First-principles data

Formula & Case & Functional & Remark & Quadrupole coupling C_Q of ⁶⁷Zn [MHz] & Field-gradient asymmetry η \\
\hline
amorphous In-Ga-Zn-O (In:Ga:Zn = 2:1:3) & Zn atom (bonded to 4 O at 1.93 to 1.99 Å), pristine structure from quench run 3 & DFT-r2SCAN & such values missed their lab check; a learned potential made the glass & 25.2 & 0.25 \\